DFT results

compound  system  theory  remark  defect-induced band shift in cation layer 1 with respect to the Fermi level [eV]  defect-induced band shift in cation layer 2 with respect to the Fermi level [eV]  defect-induced band shift in cation layer 3 with respect to the Fermi level [eV]  defect-induced band shift in cation layer 4 with respect to the Fermi level [eV]  defect-induced band shift in cation layer 5 with respect to the Fermi level [eV]  defect-induced band shift in cation layer 6 with respect to the Fermi level [eV]
orthorhombic (Pca2_1) Hf0.5Zr0.5O2(001) ferroelectric capacitor with Mo(110) electrodes at zero bias  8 cation planes thick, ordered alloy, bcc Mo strained to the oxide's in-plane lattice, abrupt single-domain model, P relative to fluorite (cubic), polarization up, one extra O atom between cation planes 5 and 6 from the bottom, 79 Å² per O, neutral, plane index counted from the interface the polarization points away from  r²SCAN+rVV10  not checked against measurements; the added atom left the layer that it was put in; the defect may be spread over several sites  0.15  0.35  0.51  0.64  0.71  0.67
orthorhombic (Pca2_1) ZrO2(001) ferroelectric capacitor with Al(110) electrodes at zero bias  8 cation planes thick, fcc Al strained to fit the film, abrupt single-domain model, polarization counted from cubic fluorite, polarized from bottom to top, with one O moved from the film's outermost layer into the electrode at the bottom interface, one per 80 Å², neutral cell, planes counted from the interface that the polarization points away from  r²SCAN+rVV10  not checked against measurements; the electrode is strained by up to 6.5%; an electrode reconstructed  -0.03  -0.15  -0.13  -0.10  -0.08  -0.06